Calculated properties

Mg3Zr2Ga3 [Pmmm] by HSE06 → electronic density of states near the Fermi level (within about 0.4 eV) 0.288 states/eV per atom
MnRu5Al4 [P4/mmm], neutral Mn-on-Al antisite (site 2 of 2), 40-atom cell by r2SCAN → electronic density of states near the Fermi level (within about 0.4 eV) 0.611 states/eV per atom, near-EF spin polarization 25.67 %, highest spin magnetic moment among all atomic sites 3.226 Bohr magnetons
Sr2PdAuZn2 [Pmc2_1] by LDA → electronic density of states near the Fermi level (within about 0.4 eV) 0.495 states/eV per atom
YCu11Zn [P-1], neutral vacant Cu site (next to 10 Cu), supercell of 26 atoms by LDA → electronic density of states near the Fermi level (within about 0.4 eV) 0.371 states/eV per atom